First-principles data

Formula; Space group; Case; Method; Result; experiment
Ti5CN4; Immm; -2.4% uniaxial strain along [001]; CHGNet 0.3.0 (machine-learned potential); volume 10 Å³/atom; -
alpha-PbO; P4/nmm; -0.5% biaxial strain in the (001) plane; LDA; theoretical band gap 1.2 eV; unstrained PbO (tetragonal, P4/nmm): band gap = 1.9 eV (indirect)